Relaxed structures from a DFT study of these cases:
- P on Si's site with added H near the interface of pseudomorphic Si0.5Ge0.5 on Si(001)
- P on Si's site near the interface of pseudomorphic Si0.5Ge0.5 on Si(001)

They can include metastable forms and reference structures, such as a clean host or a free molecule. Learned potentials proposed many of the starting structures, and made any amorphous part.

A periodic cell (Ge60HPSi179), relaxed in r2SCAN:
241
Lattice="12.174 0 0 0 12.174 0 0 0 33.1968" pbc="T T T"
Ge 7.902 0.595 0.704
Si 11.582 1.817 0.688
Si 3.038 3.022 0.742
Si 6.665 4.267 0.685
Ge 10.338 5.471 0.681
Ge 1.827 6.671 0.728
Si 5.459 7.964 0.7
Ge 9.109 9.162 0.715
Ge 0.619 10.308 0.713
Si 4.261 11.571 0.737
Ge 0.022 0.021 2.121
Si 3.651 1.209 2.12
Ge 7.248 2.454 2.117
Ge 10.994 3.629 2.11
Si 2.412 4.818 2.121
Ge 6.072 6.111 2.064
Ge 9.783 7.318 2.14
Si 1.225 8.497 2.135
Si 4.891 9.764 2.106
Si 8.478 10.963 2.136
Si 1.862 0.617 3.52
Si 5.444 1.794 3.524
Ge 9.126 3.043 3.527
Si 0.625 4.26 3.527
Ge 4.229 5.478 3.507
Ge 7.898 6.731 3.534
Si 11.634 7.882 3.526
Ge 3.056 9.151 3.515
Si 6.681 10.364 3.517
Ge 10.317 11.559 3.515
Si 6.085 0.002 4.904
Ge 1.227 2.431 4.946
Ge 4.867 3.623 4.946
Si 0.026 6.068 4.893
Si 3.651 7.309 4.905
Si 7.289 8.566 4.9
Ge 10.996 9.705 4.911
Si 2.47 11.008 4.908
Ge 9.728 1.216 4.995
Ge 8.501 4.875 4.967
Si 7.855 0.62 6.33
Ge 10.398 5.481 6.349
Ge 1.849 6.665 6.312
Ge 5.479 7.907 6.29
Ge 9.126 9.095 6.324
Ge 0.65 10.426 6.333
Si 4.271 11.601 6.279
Si 11.58 1.821 6.375
Si 3.042 3.06 6.363
Si 6.692 4.222 6.353
Ge 3.667 1.223 7.741
Si 7.272 2.419 7.718
Si 11 3.632 7.725
Si 2.473 4.856 7.744
Ge 6.094 6.056 7.747
Ge 1.215 8.532 7.731
Ge 4.863 9.783 7.697
Ge 8.559 10.993 7.722
Si 0.018 0.046 7.782
Si 9.729 7.285 7.755
Si 5.494 1.87 9.143
Ge 9.14 3.021 9.077
Si 4.26 5.447 9.142
Si 7.932 6.699 9.118
Ge 6.71 10.374 9.145
Si 10.392 11.555 9.136
Si 1.833 0.629 9.155
Ge 0.64 4.246 9.152
Ge 11.541 7.913 9.17
Ge 3.048 9.159 9.171
Ge 9.755 1.189 10.546
Si 4.848 3.648 10.531
Ge 8.528 4.878 10.51
Si 0.055 6.091 10.548
Si 10.933 9.761 10.546
Si 2.422 11.006 10.526
Ge 6.122 0.068 10.568
Si 1.284 2.427 10.566
Ge 3.684 7.27 10.565
Ge 7.329 8.504 10.556
Ge 6.68 4.231 11.947
Ge 10.39 5.509 11.923
Si 1.85 6.641 11.947
Si 9.142 9.191 11.946
Ge 0.608 10.372 11.922
Ge 4.232 11.61 11.944
Si 7.95 0.629 11.997
Ge 11.625 1.813 11.959
Si 3.069 3.057 11.958
Si 5.508 7.891 11.958
Si 3.667 1.264 13.348
Ge 1.256 8.488 13.312
Ge 4.907 9.734 13.329
Si 8.579 10.99 13.341
Si 7.35 2.433 13.365
Ge 10.985 3.675 13.378
Si 2.458 4.863 13.359
Ge 6.075 6.089 13.403
Ge 9.711 7.35 13.35
Si 0.016 12.16 13.373
Ge 1.855 0.614 14.746
Si 9.128 3.095 14.74
Si 0.656 4.281 14.744
Si 10.383 11.569 14.729
Ge 5.5 1.84 14.767
Si 4.235 5.47 14.796
Si 7.925 6.677 14.779
Ge 11.585 7.943 14.761
Ge 3.088 9.083 14.782
Ge 6.755 10.388 14.753
Ge 9.774 1.259 16.102
Si 11.003 9.785 16.128
Si 6.121 0.014 16.182
Ge 1.243 2.476 16.176
Si 4.881 3.679 16.167
Si 8.529 4.874 16.151
Ge 0.026 6.073 16.175
Si 3.674 7.271 16.206
Ge 7.342 8.511 16.18
Ge 2.484 10.946 16.208
Si 7.95 0.655 17.494
Si 6.705 4.275 17.526
Si 10.332 5.468 17.546
Si 9.228 9.137 17.498
Si 11.578 1.848 17.557
Si 3.093 3.063 17.562
Si 1.85 6.701 17.578
Si 5.491 7.909 17.577
Si 0.603 10.355 17.557
Si 4.338 11.581 17.585
Si 8.725 11.031 18.76
Si 0.051 0.029 18.906
Si 3.681 1.231 18.92
Si 7.323 2.444 18.891
Si 10.949 3.659 18.92
Si 2.444 4.868 18.93
Si 6.075 6.072 18.92
Si 9.733 7.31 18.896
Si 1.158 8.509 18.916
Si 4.789 9.706 18.944
H 7.574 10.628 19.611
Si 1.856 0.621 20.279
Si 5.51 1.812 20.264
Si 9.121 3.062 20.278
Si 0.605 4.262 20.278
Si 4.259 5.459 20.299
Si 7.895 6.722 20.253
Si 11.53 7.897 20.281
Si 2.968 9.109 20.28
Si 10.415 11.603 20.261
P 5.894 10.075 20.88
Si 9.732 1.223 21.627
Si 1.211 2.435 21.639
Si 8.5 4.893 21.638
Si 12.161 6.082 21.645
Si 3.638 7.294 21.646
Si 10.942 9.748 21.62
Si 2.421 10.957 21.645
Si 6.018 0.003 21.7
Si 4.872 3.624 21.652
Si 7.246 8.469 21.706
Si 7.913 0.578 22.983
Si 11.551 1.827 22.998
Si 3.029 3.039 23.011
Si 6.685 4.254 23.011
Si 10.331 5.478 23
Si 1.811 6.691 23.006
Si 9.111 9.152 22.982
Si 0.586 10.353 22.997
Si 5.441 7.857 23.059
Si 4.204 11.587 23.055
Si 7.284 2.409 24.347
Si 9.708 7.308 24.347
Si 12.148 0.001 24.365
Si 3.596 1.23 24.408
Si 10.935 3.649 24.362
Si 2.416 4.865 24.367
Si 6.05 6.04 24.412
Si 1.197 8.524 24.358
Si 4.847 9.731 24.369
Si 8.5 10.947 24.374
Si 5.456 1.82 25.726
Si 9.108 3.026 25.717
Si 0.586 4.259 25.725
Si 7.894 6.684 25.727
Si 11.538 7.916 25.714
Si 3.022 9.127 25.727
Si 6.669 10.336 25.73
Si 10.327 11.562 25.728
Si 1.779 0.616 25.751
Si 4.227 5.447 25.757
Si 9.72 1.212 27.092
Si 1.185 2.442 27.103
Si 4.852 3.63 27.106
Si 8.508 4.856 27.083
Si 12.152 6.09 27.081
Si 3.628 7.298 27.087
Si 7.288 8.511 27.086
Si 10.938 9.736 27.088
Si 2.413 10.955 27.086
Si 6.068 12.168 27.084
Si 7.891 0.604 28.447
Si 10.332 5.469 28.446
Si 1.804 6.697 28.448
Si 5.459 7.901 28.441
Si 9.11 9.127 28.448
Si 0.593 10.347 28.446
Si 4.242 11.562 28.443
Si 11.542 1.827 28.459
Si 3.023 3.032 28.458
Si 6.683 4.252 28.452
Si 12.17 0 29.81
Si 3.635 1.208 29.813
Si 7.288 2.425 29.816
Si 10.943 3.651 29.818
Si 2.425 4.871 29.807
Si 6.069 6.079 29.806
Si 9.718 7.297 29.804
Si 1.203 8.527 29.808
Si 4.856 9.731 29.794
Si 8.506 10.957 29.809
Si 1.822 0.598 31.184
Si 5.454 1.825 31.176
Si 9.117 3.035 31.171
Si 0.609 4.251 31.168
Si 4.248 5.477 31.178
Si 7.889 6.693 31.167
Si 11.548 7.913 31.156
Si 3.038 9.13 31.165
Si 6.673 10.345 31.16
Si 10.342 11.569 31.16
Si 9.759 1.219 32.529
Si 1.229 2.432 32.542
Si 4.839 3.647 32.546
Si 8.477 4.855 32.517
Si -0.001 6.089 32.498
Si 3.661 7.317 32.53
Si 7.272 8.522 32.521
Si 10.947 9.743 32.508
Si 2.464 10.953 32.54
Si 6.05 12.162 32.523

A periodic cell (Ge60HPSi179), relaxed in r2SCAN:
241
Lattice="12.174 0 0 0 12.174 0 0 0 33.1968" pbc="T T T"
Ge 7.91 0.6 0.703
Si 11.59 1.823 0.687
Si 3.044 3.027 0.743
Si 6.676 4.27 0.685
Ge 10.346 5.477 0.679
Ge 1.834 6.676 0.729
Si 5.466 7.969 0.701
Ge 9.118 9.167 0.713
Ge 0.628 10.316 0.71
Si 4.268 11.577 0.738
Ge 0.024 0.025 2.121
Si 3.652 1.212 2.123
Ge 7.25 2.457 2.12
Ge 10.995 3.633 2.111
Si 2.413 4.822 2.123
Ge 6.074 6.113 2.065
Ge 9.785 7.322 2.14
Si 1.227 8.503 2.134
Si 4.892 9.767 2.108
Si 8.48 10.966 2.136
Si 1.861 0.619 3.524
Si 5.443 1.797 3.527
Ge 9.125 3.048 3.531
Si 0.624 4.263 3.53
Ge 4.228 5.481 3.51
Ge 7.898 6.735 3.536
Si 11.634 7.886 3.527
Ge 3.055 9.154 3.519
Si 6.681 10.368 3.52
Ge 10.317 11.562 3.517
Si 6.077 0.003 4.909
Si 0.02 6.07 4.897
Si 3.644 7.31 4.91
Si 7.283 8.568 4.905
Ge 10.99 9.707 4.915
Si 2.463 11.008 4.914
Ge 9.722 1.217 4.998
Ge 1.22 2.433 4.951
Ge 4.859 3.624 4.951
Ge 8.493 4.878 4.972
Si 7.847 0.622 6.334
Ge 1.84 6.665 6.319
Ge 5.47 7.909 6.296
Ge 9.118 9.095 6.329
Ge 0.641 10.424 6.341
Si 4.262 11.602 6.285
Si 11.572 1.821 6.381
Si 3.033 3.061 6.371
Si 6.682 4.226 6.36
Ge 10.389 5.483 6.354
Ge 3.652 1.22 7.749
Si 7.259 2.42 7.722
Si 10.986 3.632 7.731
Ge 1.198 8.527 7.742
Ge 4.847 9.782 7.705
Ge 8.545 10.993 7.728
Si 0.003 0.044 7.789
Si 2.458 4.855 7.753
Ge 6.077 6.058 7.758
Si 9.715 7.285 7.763
Si 5.479 1.869 9.148
Ge 9.124 3.022 9.083
Si 7.916 6.699 9.127
Si 10.376 11.553 9.144
Si 1.815 0.627 9.165
Ge 0.623 4.245 9.162
Si 4.239 5.449 9.156
Ge 11.521 7.907 9.186
Ge 3.029 9.157 9.181
Ge 6.695 10.373 9.152
Si 4.83 3.645 10.537
Ge 8.509 4.876 10.52
Si 2.396 11.003 10.538
Ge 6.102 0.066 10.575
Ge 9.732 1.187 10.552
Si 1.26 2.423 10.577
Si 0.028 6.08 10.568
Ge 3.652 7.27 10.585
Ge 7.307 8.502 10.566
Si 10.91 9.758 10.556
Ge 0.579 10.37 11.94
Ge 4.208 11.608 11.949
Si 7.929 0.623 12.006
Ge 11.597 1.81 11.971
Si 3.05 3.057 11.961
Ge 6.662 4.226 11.955
Ge 10.364 5.493 11.95
Si 1.813 6.645 11.972
Si 5.484 7.889 11.968
Si 9.118 9.187 11.959
Ge 1.204 8.491 13.347
Ge 4.877 9.732 13.337
Si 3.639 1.261 13.35
Si 7.327 2.426 13.374
Ge 10.95 3.653 13.413
Si 2.435 4.857 13.367
Ge 6.052 6.083 13.409
Ge 9.686 7.346 13.364
Si 8.551 10.984 13.356
Si 12.148 12.156 13.389
Ge 1.819 0.623 14.741
Ge 5.472 1.837 14.766
Si 9.09 3.057 14.783
Si 0.634 4.275 14.753
Si 4.213 5.468 14.801
Si 7.902 6.664 14.785
Ge 11.527 7.953 14.812
Ge 3.056 9.082 14.792
Ge 6.722 10.386 14.765
Si 10.344 11.56 14.761
Si 6.078 0.014 16.187
Ge 9.706 1.21 16.172
Ge 1.207 2.469 16.19
Si 4.857 3.673 16.168
Si 8.516 4.866 16.162
Ge 0.015 6.068 16.182
Si 3.655 7.27 16.212
Ge 7.309 8.499 16.179
Si 10.917 9.793 16.202
Ge 2.422 10.952 16.197
Si 6.685 4.271 17.522
Si 10.332 5.452 17.545
Si 7.87 0.584 17.586
Si 11.543 1.829 17.575
Si 3.065 3.069 17.564
Si 1.84 6.703 17.584
Si 5.471 7.906 17.584
Si 9.126 9.123 17.586
Si 0.565 10.355 17.575
Si 4.27 11.599 17.557
Si 12.137 0.003 18.932
Si 3.636 1.235 18.921
Si 7.293 2.449 18.902
Si 10.94 3.649 18.928
Si 2.437 4.875 18.938
Si 6.08 6.066 18.922
Si 9.748 7.277 18.909
Si 1.204 8.53 18.926
Si 4.827 9.767 18.916
Si 8.479 10.921 18.972
Si 7.925 6.633 20.249
Si 1.806 0.614 20.281
Si 5.465 1.857 20.265
Si 9.117 3.037 20.283
Si 0.6 4.263 20.282
Si 4.258 5.488 20.295
Si 11.556 7.907 20.291
Si 3.028 9.139 20.302
P 6.597 10.424 20.255
Si 10.321 11.554 20.316
H 8.746 9.165 20.433
Si 7.563 8.629 21.437
Si 6.054 0.031 21.629
Si 9.738 1.222 21.646
Si 1.211 2.441 21.643
Si 0.01 6.09 21.648
Si 2.432 10.973 21.648
Si 4.87 3.665 21.655
Si 8.52 4.851 21.652
Si 3.691 7.327 21.657
Si 10.966 9.736 21.665
Si 5.6 7.987 22.886
Si 7.916 0.588 22.992
Si 11.565 1.83 23.008
Si 3.04 3.05 23.003
Si 6.696 4.269 23.014
Si 10.351 5.481 23.004
Si 1.846 6.707 22.995
Si 0.62 10.352 23.008
Si 4.257 11.559 23.007
Si 9.178 9.139 23.067
Si 6.1 6.145 24.313
Si 4.894 9.718 24.332
Si 0.004 0.003 24.366
Si 3.659 1.226 24.358
Si 7.297 2.426 24.353
Si 10.961 3.658 24.366
Si 2.443 4.882 24.361
Si 9.749 7.292 24.392
Si 1.231 8.525 24.364
Si 8.525 10.959 24.389
Si 1.833 0.614 25.72
Si 5.481 1.828 25.724
Si 9.131 3.036 25.716
Si 0.616 4.271 25.723
Si 4.285 5.502 25.694
Si 7.908 6.692 25.724
Si 11.582 7.913 25.732
Si 3.065 9.136 25.708
Si 6.688 10.349 25.724
Si 10.355 11.577 25.734
Si 6.086 0.001 27.084
Si 9.746 1.225 27.094
Si 1.228 2.445 27.08
Si 4.881 3.67 27.067
Si 8.518 4.863 27.08
Si 0.011 6.091 27.094
Si 3.66 7.309 27.072
Si 7.307 8.523 27.082
Si 10.961 9.742 27.087
Si 2.446 10.959 27.072
Si 7.912 0.611 28.444
Si 11.579 1.836 28.446
Si 3.057 3.058 28.435
Si 6.699 4.257 28.448
Si 10.349 5.477 28.441
Si 1.839 6.704 28.446
Si 5.48 7.91 28.438
Si 9.13 9.134 28.445
Si 0.62 10.357 28.436
Si 4.261 11.57 28.443
Si 0.017 0.007 29.803
Si 3.655 1.227 29.799
Si 7.301 2.43 29.813
Si 10.965 3.657 29.808
Si 2.448 4.879 29.805
Si 6.084 6.085 29.803
Si 9.733 7.303 29.802
Si 1.225 8.535 29.801
Si 4.871 9.737 29.793
Si 8.523 10.963 29.808
Si 11.565 7.921 31.149
Si 1.841 0.613 31.174
Si 5.468 1.83 31.175
Si 9.134 3.04 31.163
Si 0.625 4.261 31.163
Si 4.266 5.483 31.18
Si 7.903 6.698 31.166
Si 3.053 9.138 31.165
Si 6.687 10.351 31.159
Si 10.36 11.577 31.154
Si 9.769 1.224 32.526
Si 1.238 2.44 32.54
Si 4.85 3.65 32.548
Si 8.489 4.858 32.513
Si 0.01 6.096 32.495
Si 3.671 7.322 32.531
Si 7.281 8.526 32.521
Si 10.958 9.749 32.504
Si 2.475 10.964 32.535
Si 6.058 12.167 32.523

A periodic cell (Ge60HPSi179, charge +1, net moment 1 μB), relaxed in r2SCAN:
241
Lattice="12.174 0 0 0 12.174 0 0 0 33.1968" pbc="T T T"
Ge 7.902 0.601 0.703
Si 11.583 1.824 0.688
Si 3.038 3.027 0.743
Si 6.668 4.27 0.683
Ge 10.337 5.477 0.678
Ge 1.827 6.676 0.728
Si 5.457 7.968 0.699
Ge 9.109 9.167 0.712
Ge 0.619 10.316 0.711
Si 4.26 11.577 0.739
Ge 0.018 0.027 2.122
Si 3.647 1.214 2.123
Ge 7.244 2.458 2.119
Ge 10.989 3.635 2.11
Si 2.408 4.823 2.122
Ge 6.068 6.114 2.064
Ge 9.778 7.323 2.139
Si 1.221 8.504 2.134
Si 4.885 9.767 2.107
Si 8.474 10.967 2.136
Si 1.857 0.619 3.522
Si 5.44 1.798 3.526
Ge 9.122 3.048 3.528
Si 0.621 4.264 3.528
Ge 4.225 5.481 3.508
Ge 7.893 6.734 3.534
Si 11.629 7.886 3.525
Ge 3.05 9.154 3.517
Si 6.676 10.367 3.518
Ge 10.312 11.563 3.514
Si 6.076 0.004 4.908
Ge 1.219 2.434 4.949
Si 0.018 6.072 4.896
Si 3.641 7.311 4.908
Si 7.281 8.569 4.904
Ge 10.987 9.709 4.912
Si 2.461 11.01 4.913
Ge 9.72 1.219 4.997
Ge 4.858 3.626 4.951
Ge 8.491 4.879 4.971
Si 7.847 0.622 6.331
Ge 1.84 6.666 6.317
Ge 5.469 7.909 6.293
Ge 9.118 9.096 6.326
Ge 0.64 10.423 6.338
Si 4.262 11.603 6.283
Si 11.573 1.821 6.378
Si 3.033 3.061 6.368
Si 6.683 4.226 6.359
Ge 10.389 5.483 6.351
Ge 3.655 1.223 7.749
Si 7.262 2.421 7.723
Si 10.989 3.633 7.73
Ge 1.2 8.53 7.741
Ge 4.848 9.783 7.703
Ge 8.547 10.994 7.727
Si 0.006 0.045 7.788
Si 2.46 4.857 7.752
Ge 6.079 6.059 7.756
Si 9.717 7.286 7.761
Si 5.484 1.87 9.147
Ge 9.13 3.02 9.082
Si 7.92 6.699 9.124
Ge 6.698 10.372 9.147
Si 10.38 11.554 9.141
Si 1.819 0.627 9.163
Ge 0.627 4.245 9.16
Si 4.244 5.45 9.153
Ge 11.526 7.907 9.183
Ge 3.033 9.159 9.179
Si 4.837 3.648 10.538
Ge 8.517 4.877 10.517
Si 2.403 11.005 10.539
Ge 6.107 0.066 10.573
Ge 9.741 1.188 10.554
Si 1.266 2.425 10.575
Si 0.035 6.083 10.566
Ge 3.659 7.272 10.581
Ge 7.313 8.504 10.563
Si 10.916 9.76 10.555
Ge 10.373 5.492 11.946
Ge 0.587 10.371 11.937
Ge 4.218 11.609 11.95
Si 7.935 0.62 12.002
Ge 11.609 1.808 11.972
Si 3.055 3.059 11.958
Ge 6.673 4.228 11.952
Si 1.823 6.648 11.969
Si 5.493 7.889 11.964
Si 9.126 9.187 11.956
Si 3.647 1.266 13.349
Ge 1.216 8.494 13.344
Ge 4.888 9.732 13.335
Si 7.335 2.425 13.369
Ge 10.96 3.655 13.411
Si 2.444 4.862 13.364
Ge 6.066 6.087 13.406
Ge 9.697 7.346 13.361
Si 8.562 10.985 13.354
Si 12.165 12.156 13.393
Ge 1.839 0.618 14.749
Si 0.644 4.282 14.749
Ge 5.48 1.845 14.762
Si 9.099 3.055 14.775
Si 4.228 5.466 14.794
Si 7.917 6.667 14.784
Ge 11.54 7.953 14.806
Ge 3.069 9.083 14.788
Ge 6.737 10.383 14.764
Si 10.357 11.561 14.756
Si 6.079 0.017 16.173
Ge 9.722 1.211 16.166
Ge 1.221 2.476 16.182
Si 4.869 3.68 16.172
Si 8.52 4.861 16.153
Ge 0.019 6.072 16.184
Si 3.67 7.268 16.199
Ge 7.332 8.503 16.186
Si 10.94 9.797 16.194
Ge 2.45 10.946 16.209
Si 6.697 4.279 17.529
Si 10.327 5.452 17.538
Si 7.862 0.606 17.562
Si 11.557 1.844 17.563
Si 3.078 3.062 17.562
Si 1.862 6.694 17.571
Si 5.487 7.9 17.574
Si 9.16 9.136 17.589
Si 0.584 10.357 17.573
Si 4.305 11.587 17.579
Si 0.002 0.027 18.912
Si 3.655 1.229 18.923
Si 7.301 2.456 18.903
Si 10.947 3.657 18.924
Si 2.451 4.869 18.933
Si 6.102 6.084 18.929
Si 9.786 7.289 18.907
Si 1.257 8.529 18.906
Si 4.894 9.747 18.936
Si 8.523 10.974 18.937
Si 1.828 0.61 20.28
Si 5.487 1.829 20.266
Si 9.113 3.079 20.279
Si 0.613 4.251 20.276
Si 4.277 5.468 20.291
Si 7.936 6.729 20.264
Si 11.631 7.857 20.256
Si 3.063 9.14 20.3
P 6.711 10.353 20.293
Si 10.34 11.658 20.277
H 9.463 9.253 20.524
Si 10.739 9.673 21.478
Si 1.214 2.431 21.64
Si 8.51 4.902 21.645
Si 3.64 7.292 21.644
Si 2.395 10.95 21.646
Si 6.08 12.165 21.633
Si 9.732 1.272 21.654
Si 4.876 3.642 21.657
Si 0.017 6.065 21.653
Si 7.311 8.539 21.654
Si 0.528 10.325 22.948
Si 7.918 0.597 22.999
Si 11.565 1.84 23.015
Si 3.037 3.045 23.002
Si 6.696 4.27 23.007
Si 10.345 5.486 23.003
Si 1.823 6.692 23.015
Si 5.456 7.928 22.989
Si 4.241 11.546 22.991
Si 9.095 9.142 23.073
Si 1.189 8.537 24.339
Si 12.156 12.155 24.337
Si 3.652 1.216 24.35
Si 7.293 2.431 24.356
Si 10.953 3.664 24.37
Si 2.434 4.869 24.37
Si 6.085 6.101 24.357
Si 9.727 7.296 24.386
Si 4.854 9.74 24.367
Si 8.508 10.972 24.404
Si 1.815 0.6 25.7
Si 5.471 1.828 25.721
Si 9.125 3.037 25.72
Si 0.604 4.271 25.73
Si 4.258 5.486 25.721
Si 7.901 6.691 25.736
Si 11.56 7.919 25.727
Si 3.018 9.137 25.713
Si 6.673 10.353 25.738
Si 10.349 11.577 25.737
Si 6.069 0.006 27.09
Si 9.735 1.224 27.096
Si 1.212 2.433 27.071
Si 4.866 3.657 27.081
Si 8.509 4.859 27.088
Si 12.167 6.095 27.091
Si 3.635 7.311 27.075
Si 7.292 8.523 27.09
Si 10.946 9.743 27.09
Si 2.422 10.962 27.076
Si 7.901 0.611 28.447
Si 11.568 1.833 28.446
Si 3.037 3.047 28.436
Si 10.338 5.478 28.444
Si 1.819 6.705 28.449
Si 5.461 7.912 28.439
Si 9.118 9.136 28.45
Si 0.602 10.357 28.443
Si 4.244 11.571 28.445
Si 6.687 4.254 28.452
Si 0.004 0.008 29.808
Si 3.639 1.224 29.804
Si 7.291 2.429 29.817
Si 10.956 3.656 29.808
Si 2.432 4.875 29.802
Si 6.07 6.085 29.802
Si 9.721 7.304 29.805
Si 1.212 8.537 29.806
Si 4.857 9.739 29.794
Si 8.51 10.964 29.81
Si 1.829 0.611 31.179
Si 5.457 1.83 31.176
Si 9.127 3.04 31.164
Si 0.614 4.26 31.165
Si 4.252 5.48 31.176
Si 7.89 6.699 31.164
Si 11.553 7.922 31.153
Si 3.041 9.138 31.167
Si 6.676 10.352 31.16
Si 10.348 11.578 31.158
Si 9.759 1.225 32.528
Si 1.229 2.441 32.541
Si 4.84 3.651 32.547
Si 8.479 4.858 32.511
Si 0 6.096 32.496
Si 3.661 7.321 32.529
Si 7.27 8.526 32.521
Si 10.948 9.75 32.506
Si 2.465 10.964 32.539
Si 6.048 12.167 32.524
